optB86b-vdW gives a Be atom occupying a Se lattice site (Be_Se) (site 2 of 2) in epsilon-InSe (P-6m2) (1 in 16) (remark: doubtful: it includes the strain energy of another functional's geometry) a substitution energy of 3.7 eV.
vdW-DF2 gives the neutral Zn vacancy (V_Zn) (site 1 of 3) in tetragonal Zr4NbZn5 (P4/mmm) (40-atom cell) a density of states within about 0.4 eV of the Fermi level of 0.751 states/eV per atom.
r²SCAN predicts that a Bi atom occupying an In lattice site (Bi_In) in cubic AuIn2 (Fm-3m) (1 in 16) (remark: doubtful) has a substitution energy of 0.7 eV.
r2SCAN+rVV10 gives a (010) slab of monoclinic PdCu4 (C2/m) (3.7 Å film) a calculated band gap of 0.0 eV.
HSE predicts that a (010) slab of monoclinic V2CuGa (P2_1/m) (9.4 Å film) has a work function of 3.8 eV.
AM05 gives a (100) slab of tetragonal SrLa4Te5 (I4/mmm) (9.1 Å film) a density of states within about 0.2 eV of the Fermi level of 0.682 states/eV per atom.
GGA-PBEsol predicts that a Zn atom occupying a Ge lattice site (Zn_Ge) in hexagonal Mo4GaGeC2 (P-6m2) (1 in 4) has a density of states within about 0.4 eV of the Fermi level of 0.552 states/eV per atom.
r²SCAN predicts that a Si atom occupying a P lattice site (Si_P) (site 2 of 2) in monoclinic Cd2Sn2P3Sb (C2) (1 in 12) has a calculated widest gap near the Fermi level of 0.344 eV and a calculated gap between filled and empty levels of 0.000 eV.